The reaction Hf(DME)* + 4 F* → Hf vacancy + HfF4(DME)(g) (DME = 1,2-dimethoxyethane) at a top Hf atom (originally bonded to 6 F; already out on the surface, 6.3 Å from its lattice site) on fluorinated monoclinic HfO2(-111), with 18.3 F per nm² (in a rebuilt form of the surface, 1.31 nm² cell) was studied in RPBE//r2SCAN+rVV10 (remark: not checked against measurements; includes a rearrangement of the surface; the surface has many rebuilt forms, and lower ones may exist; the surface is metastable, as it has a lower form), where its desorption energy of the etch product equals 0.62 eV.